Computed values

According to r²SCAN+D3(BJ), COSe (space group R3m) (at 4 GPa) has a calculated band gap of 3.61 eV.